{"formula": "monoclinic KNaCrO₃", "sg": "C2/c", "xc": "PBE+U", "unit-cell edge length a [Å]": 5.772, "b lattice parameter [Å]": 11.05, "lattice constant c [Å]": 5.468, "β angle of the conventional unit cell [°]": 100.6}
{"formula": "orthorhombic BiP₃Se₂Te₄", "sg": "Imm2", "xc": "DFT-r2SCAN", "unit-cell edge length a [Å]": 4.014, "b lattice parameter [Å]": 5.979, "lattice constant c [Å]": 21.62, "calculated density [g cm⁻³]": 6.210, "avg. NN distance rNN [Å]": 2.778, "shortest Se–neighbor distance in the first coordination shell [Å]": 2.907}
{"formula": "InGa6Sb7", "sg": "R3m", "case": "+1% uniaxial strain along [11-20]", "xc": "DFT-PBE", "unit-cell edge length a [Å]": 4.442, "lattice constant c [Å]": 75.92, "calculated density [g cm⁻³]": 5.287, "avg. NN distance rNN [Å]": 2.702, "shortest Ga–neighbor distance in the first coordination shell [Å]": 2.687, "largest Ga–ligand distance in the first coordination shell [Å]": 2.718}
{"formula": "orthorhombic CaZn₃O₄", "sg": "Amm2", "xc": "DFT-r2SCAN", "unit-cell edge length a [Å]": 3.382, "b lattice parameter [Å]": 7.854, "lattice constant c [Å]": 8.256, "calculated density [g cm⁻³]": 4.547, "avg. NN distance rNN [Å]": 1.985, "shortest O–neighbor distance in the first coordination shell [Å]": 1.943}